{"formula": "Na2NpO2Cl4", "sg": "C2/m", "xc": "DFT (r2SCAN)", "separation of the two highest valence bands in the VBM spin channel [eV]": 0.86, "magnitude of the VBM offset between spin channels [eV]": 0.84}